{"formula": "MgGePAs", "sg": "I212121", "xc": "PBEsol", "remark": "doubtful", "static dielectric constant": 13.2}
{"formula": "Ta2CSb2", "sg": "R-3m", "case": "substitutional niobium impurity at the tantalum site, substituted fraction x = 1/14", "xc": "rVV10", "substitution energy [eV]": -0.19}
{"formula": "Zr4RuPd", "sg": "P4/mmm", "case": "neutral Pd-on-Ru antisite, 24-atom cell, from the pure elements", "xc": "r2SCAN", "formation energy [eV]": -0.11}
{"formula": "SrLaIr2Ga2", "sg": "P-3m1", "case": "(11-20) surface, 6.4 Å film", "xc": "HSE06", "remark": "doubtful: it includes the strain energy of another functional's geometry", "surface energy [J/m²]": 1.16}
{"formula": "Co2PtNi2Al5", "sg": "P4/mmm", "case": "(1 1 0) slab, d_slab = 6.0 Å", "xc": "vdW-DF2", "calculated band gap [eV]": 0.00}
{"formula": "Ru2Cu7Al3", "sg": "P3m1", "case": "neutral copper vacancy (next to 4 Al, 7 Cu and 3 Ru), periodic cell with 36 atoms", "xc": "r2SCAN", "density of states within about 0.4 eV of the Fermi level [states/eV per atom]": 0.471}
{"formula": "HfSn2S3Se3", "sg": "R3", "case": "2D sheet, number of layers: 1", "xc": "HSEsol", "remark": "doubtful", "electron affinity [eV]": 5.49}
{"formula": "InGeBr3", "sg": "R-3", "xc": "HSE06", "calculated band gap [eV]": 2.07}
{"formula": "Cd3ZnTe4", "sg": "Pmc21", "xc": "PET-OMAD-S (machine-learned potential)", "shear modulus (Hill average) [GPa]": 15.14, "Young's modulus (Hill average) [GPa]": 40.54, "Poisson's ratio (Hill average)": 0.339, "longitudinal speed of sound in a polycrystal [km/s]": 3.268, "transverse speed of sound in a polycrystal [km/s]": 1.613, "elastic Debye temperature [K]": 168.8}
{"formula": "Zr4NiS8", "sg": "C2/m", "case": "(1 0 0) slab, d_slab = 4.2 Å", "xc": "HSE06", "density of states within about 0.2 eV of the Fermi level [states/eV per atom]": 0.229}
{"formula": "CdHgZnS3", "sg": "P21", "xc": "SevenNet-0 (machine-learned potential)", "formation energy [eV per atom]": -0.52}
{"formula": "RhCo6Pt", "sg": "P4/mmm", "case": "neutral Rh vacancy, 32-atom cell, from the pure elements", "xc": "PBEsol", "formation energy [eV]": 2.10}
{"formula": "InNbO3", "case": "neutral indium vacancy in a sheet, periodic cell with 30 atoms", "xc": "HSE06", "remark": "doubtful", "calculated widest gap near the Fermi level [eV]": 1.659}
{"formula": "AgAuGa2Se4", "sg": "I-4", "xc": "r²SCAN-L", "formation energy [eV per atom]": -0.42}
{"formula": "ScTiIrCo", "sg": "F-43m", "case": "substitutional hafnium impurity at the titanium site, substituted fraction x = 1/8", "xc": "PBEsol", "density of states within about 0.4 eV of the Fermi level [states/eV per atom]": 0.669, "spin polarisation near the Fermi level [%]": 17.98, "net spin moment of the cell [μB]": 7.479, "largest spin moment on one atom [μB]": 1.022}
{"formula": "Ga2S2Te", "case": "substitutional iodine impurity at the tellurium site in a sheet, substituted fraction x = 1/12", "xc": "r2SCAN", "density of states within about 0.4 eV of the Fermi level [states/eV per atom]": 0.227}
{"formula": "Zr2Co12Si7", "sg": "P-6", "case": "substitutional antimony impurity at the silicon site (site 1 of 3), substituted fraction x = 1/14", "xc": "r2SCAN", "remark": "doubtful: the moment doesn't fit the electron count, so bands are partly filled on this k-mesh", "net spin moment of the cell [μB]": 10.21, "largest spin moment on one atom [μB]": 1.237}
{"formula": "CdZn3Se3Te", "sg": "P3m1", "case": "(11-20) slab, d_slab = 6.2 Å", "xc": "HISS", "ionization potential [eV]": 6.40}
{"formula": "SrS3", "sg": "Aea2", "case": "substitutional lutetium impurity at the strontium site, x_Lu = 12.5%", "xc": "MS1", "calculated widest gap near the Fermi level [eV]": 1.264, "calculated gap between filled and empty levels [eV]": 0.000}
{"formula": "CaNiSi2", "sg": "P63/mmc", "case": "(11-20) slab, d_slab = 7.7 Å", "xc": "r2SCAN", "surface energy [J/m²]": 1.16}
{"formula": "Ni12AlSi3", "sg": "P4/mmm", "xc": "PBEsol", "bulk modulus [GPa]": 231}
{"formula": "Fe12B5Si", "sg": "Immm", "case": "neutral Fe vacancy (14-fold site), 36-atom cell, from the pure elements", "xc": "PBEsol", "formation energy [eV]": 2.28}
{"formula": "RhSi2", "sg": "C2/m", "case": "substitutional platinum impurity at the rhodium site, substituted fraction x = 1/12", "xc": "HSE06", "remark": "doubtful", "density of states within about 0.4 eV of the Fermi level [states/eV per atom]": 0.180}
{"formula": "Hf2ZrSnS8", "sg": "C2/m", "xc": "HSE12", "calculated smallest direct gap [eV]": 2.106, "hole mass (harmonic mean over directions) [m_e]": 0.776}
{"formula": "Au8Cu4Bi", "sg": "C2/m", "case": "neutral gold vacancy (site 2 of 4), 26-atom supercell, elemental reference states", "xc": "HSE06", "remark": "doubtful: it includes the strain energy of another functional's geometry", "formation energy [eV]": 0.70}
{"formula": "Sr2GeTe4", "sg": "Ama2", "case": "neutral Te vacancy (site 2 of 3), 28-atom cell, from the pure elements", "xc": "LDA", "remark": "doubtful: it includes the strain energy of another functional's geometry", "formation energy [eV]": 1.61}
{"formula": "In7P2Sb5", "sg": "Cm", "case": "Pb substituting for In (site 4 of 7), 1 in 21", "xc": "r2SCAN", "calculated gap between filled and empty levels [eV]": 0.000}
{"formula": "MgHfNiCu", "sg": "F-43m", "case": "(1 1 0) slab, d_slab = 8.8 Å", "xc": "SG4", "remark": "doubtful: it includes the strain energy of another functional's geometry", "surface energy [J/m²]": 1.74}
{"formula": "Co2Ge3O8", "sg": "C2/m", "case": "(1 0 0) slab, d_slab = 14.3 Å", "xc": "HSE06", "surface energy [J/m²]": 0.58}
{"formula": "CrSbSe", "sg": "P213", "case": "(0 0 1) slab, d_slab = 6.3 Å", "xc": "r2SCAN", "electron affinity [eV]": 4.87}
{"formula": "Ba3Ga2Si4", "sg": "C2/m", "xc": "r²SCAN+SOC", "calculated band gap [eV]": 0.00}
{"formula": "SnGe2", "sg": "C2/m", "case": "(100) surface, 12.6 Å film, hydrogen-capped", "xc": "PBEsol", "ionization potential [eV]": 4.27}